We ran TASK on Ti6HfNb2In3 (Cmmm, orthorhombic) (-2.4% biaxial strain parallel to (001)) and found that its density of states within about 0.4 eV of the Fermi level is 0.929 states/eV per atom.